{"compound": "orthorhombic Ge₂N₈SiZr₃", "space_group": "#44", "system": "In substitutional on Zr (InZr) (6-fold site), 1 out of 6", "method": "HSE06", "remark": "doubtful", "calculated max. energy gap near EF [eV]": 1.404, "net spin magnetic moment per cell [μ_B]": 0.500, "largest single-site spin moment (m_max) [μ_B]": 0.121}
{"compound": "kesterite Cu₂MgSe₄Sn", "system": "S substitutional on Se (SSe), 1 out of 16", "method": "HSE06", "calculated max. energy gap near EF [eV]": 1.127, "calculated energy of the lowest unoccupied state relative to the highest occupied state [eV]": 1.127}
{"compound": "tetragonal Cd₃S₄Se₂Zn₃", "space_group": "#115", "system": "neutral antisite Cd on the Zn sublattice (CdZn) (next to 2 S and 2 Se), supercell of 24 atoms", "method": "HSE06", "calculated max. energy gap near EF [eV]": 2.175, "calculated energy of the lowest unoccupied state relative to the highest occupied state [eV]": 2.175}
{"compound": "rhombohedral CMgN₂", "space_group": "#166", "system": "Na substitutional on Mg (NaMg), 1 out of 16", "method": "HSE06", "remark": "doubtful: the moment doesn't fit the electron count, so bands are partly filled on this k-mesh", "calculated max. energy gap near EF [eV]": 4.953, "calculated energy of the lowest unoccupied state relative to the highest occupied state [eV]": 0.000, "net spin magnetic moment per cell [μ_B]": 0.518, "largest single-site spin moment (m_max) [μ_B]": 0.021}
{"compound": "CsKMgPb", "space_group": "Ama2", "method": "HSE06", "calculated max. energy gap near EF [eV]": 0.287, "calculated energy of the lowest unoccupied state relative to the highest occupied state [eV]": 0.287}
{"compound": "trigonal Mo₂S₅Te₃W₂", "space_group": "#156", "system": "neutral antisite S on the Te sublattice (STe) (site 2 of 3), supercell of 48 atoms", "method": "HISS", "calculated max. energy gap near EF [eV]": 0.344, "calculated energy of the lowest unoccupied state relative to the highest occupied state [eV]": 0.344}
{"compound": "Ga2MnWO8", "space_group": "Cmmm", "method": "HSE06", "calculated max. energy gap near EF [eV]": 1.845, "calculated energy of the lowest unoccupied state relative to the highest occupied state [eV]": 1.845, "largest single-site spin moment (m_max) [μ_B]": 2.927}
{"compound": "monoclinic Ag₂Mo₃O₁₆Te₃", "space_group": "#5", "system": "neutral missing O atom (VO) (site 4 of 8), supercell of 24 atoms", "experimental value": "undoped Ag2Mo3O16Te3 (C2): band gap 2.85 eV", "method": "LAK", "calculated max. energy gap near EF [eV]": 1.574, "calculated energy of the lowest unoccupied state relative to the highest occupied state [eV]": 1.574}
{"compound": "orthorhombic KPtRbTe₂", "space_group": "#44", "system": "Cs substitutional on Rb (CsRb), 1 out of 8", "method": "GW (G₀W₀@r2SCAN)", "calculated max. energy gap near EF [eV]": 1.920, "calculated energy of the lowest unoccupied state relative to the highest occupied state [eV]": 1.920}
{"compound": "post-perovskite F₃NaZn", "space_group": "#63", "method": "mBJ", "calculated max. energy gap near EF [eV]": 7.456, "calculated energy of the lowest unoccupied state relative to the highest occupied state [eV]": 7.456}
{"compound": "monoclinic Pb₅SSe₂Te₂", "space_group": "#12", "method": "LDA", "calculated max. energy gap near EF [eV]": 0.391, "calculated energy of the lowest unoccupied state relative to the highest occupied state [eV]": 0.391}
{"compound": "GeAs2Te4", "space_group": "R-3m", "method": "HSE06", "calculated max. energy gap near EF [eV]": 0.549, "calculated energy of the lowest unoccupied state relative to the highest occupied state [eV]": 0.549}
{"compound": "orthorhombic Cd₃S₃SeZn", "space_group": "#38", "system": "In substitutional on Zn (InZn), 1 out of 4", "method": "PBEsol+D3(BJ)", "calculated max. energy gap near EF [eV]": 0.484, "calculated energy of the lowest unoccupied state relative to the highest occupied state [eV]": 0.000}
{"compound": "TlSe-type InGaTe2", "space_group": "I4/mcm", "system": "S substituting for Te, 6.25% S", "method": "HSE06", "calculated max. energy gap near EF [eV]": 0.210, "calculated energy of the lowest unoccupied state relative to the highest occupied state [eV]": 0.210}
{"compound": "CaB2C2", "space_group": "I4/mcm", "system": "Y substituting for Ca, 1 in 8", "method": "PBEsol", "calculated max. energy gap near EF [eV]": 0.318, "calculated energy of the lowest unoccupied state relative to the highest occupied state [eV]": 0.000}
{"compound": "scheelite CaO₄W", "method": "DD-RSH-CAM", "calculated max. energy gap near EF [eV]": 7.031, "calculated energy of the lowest unoccupied state relative to the highest occupied state [eV]": 7.031}